Simulation summary

Within PET-OMAD-S (machine-learned potential), a bismuth dopant on a silicon site (site 1 of 3) in monoclinic ordered Sn0.25Si0.25Ge0.5 in No. 6 (1 out of 6) is found to have an energy of substitution of 0.78 eV.
A cadmium dopant on a gallium site (site 3 of 3) in trigonal ordered Ga0.5Al0.5As in No. 156 (1 out of 9) was studied in MACE-MPA-0+D3(BJ) (machine-learned potential), where its energy of substitution equals 1.09 eV.